DFT results

* Cr₄Mn₂Zn₃N₃ (space group C2/c, No. 15): DFT (r2SCAN) resistivity times mean free path along worst axis 443 ×10⁻¹⁶ Ω m²
* Li2YbVF8 (space group I-4): r²SCAN+U electron density of states mass 32 m_e, effective density of conduction states at 300 K 4.5e+21 per cm³, distance to the next conduction band of its spin 2.43 eV, distance to the conduction bottom of the other spin 3.48 eV, hole mass 21 m_e, hole density of states mass 9.9 m_e